Formula, Space group, Case, Method, Result
Nb, Im-3m, "interstitial hydrogen atom at the 1/2⟨111⟩ screw dislocation, b = 1/2⟨111⟩, line direction ⟨111⟩, defect spacing of 8.5 Å along the line", PBEsol, "nearest-neighbor distance of H in the bulk 1.9 Å; q_Löwdin(H), bulk -0.11 e"
Ir, Fm-3m, "interstitial hydrogen atom at the 1/2⟨110⟩ edge dislocation, 1/2⟨110⟩(111) slip system, dislocation line along ⟨112⟩, one defect every 9.4 Å along the dislocation", PBEsol, "H nearest-neighbour distance at the dislocation core 1.78 Å; Löwdin atomic charge of H at the dislocation core -0.12 e; lowest-energy site to core center distance 3.4 Å; excess Voronoi volume of the lowest-energy site, evaluated in the undecorated dislocation core 5.3 %"
W, Im-3m, "H interstitial at a ⟨100⟩ edge dislocation, ⟨100⟩(011) slip system, dislocation line along ⟨011⟩, one defect every 8.9 Å along the dislocation", PBEsol, "H nearest-neighbour distance at the dislocation core 1.97 Å; Löwdin atomic charge of H at the dislocation core -0.16 e; lowest-energy site to core center distance 1.8 Å; excess Voronoi volume of the lowest-energy site, evaluated in the undecorated dislocation core 14.2 %"
Fe, Im-3m, "interstitial hydrogen atom at the 1/2⟨111⟩ screw dislocation, b = 1/2⟨111⟩, line direction ⟨111⟩, defect spacing of 7.4 Å along the line", RPBE, "nearest-neighbor distance of H in the bulk 1.67 Å; q_Löwdin(H), bulk -0.26 e"
GaN, P63mc, "hydrogen on the nitrogen sublattice at a threading screw dislocation with b = [0001], b = [0001], line direction [0001], lowest-energy core found, one defect every 10.4 Å along the line", r2SCAN, "nearest-neighbor distance of H in bulk, q = +2 2.09 Å; Löwdin atomic charge on H in the bulk (q = +2) -0.15 e"